Crystal & Case & Functional & Remark & Binding energy (positive if bound) relative to 3 separate atoms of interstitial H 5.1 Å into the GaN (Fermi level at mid-gap of GaN) [eV] \\
\hline
a Ga vacancy with added 3 H near the interface of Al2O3 on GaN(0001) & 0.8 Å into the GaN from interface 1, the Ga face, (0001), of GaN against Al2O3 & r²SCAN & one site in one model; not checked against measurements & 9.43 \\